Simulation summary

At the r2SCAN+rVV10 level, P21/c HfO2 with 3.12% of the cations replaced by Be, charge-balanced by O vacancies at 1.56% site concentration (coherent with the (111) plane of the polar phase at -2% biaxial strain, in its own most stable orientation, one SQS supercell (Hf31BeO63)) (remark: the monoclinic phase is strongly distorted) shows an average dynamical charge of Be, Born (transverse) of 1.99 e, an average dynamical charge of Hf, Born (transverse) of 5.14 e and an average dynamical charge of O, Born (transverse) of -2.56 e.